Crystal; Case; Method; Remark; Surface stress along the cell's 7.25 Å edge (positive if tensile) [N/m]; Surface stress perpendicular to the cell's 7.25 Å edge (positive if tensile) [N/m]; Magnitude of the shear surface stress along the cell's 7.25 Å edge [N/m]
a free-standing (011) film of 12 cation layers cut from antipolar orthorhombic (Pbca) HfO2; indexed on a 10.0 × 5.2 × 5.0 Å cell, bare; r2SCAN+rVV10; not checked against measurements; 5.79; -0.73; 1.75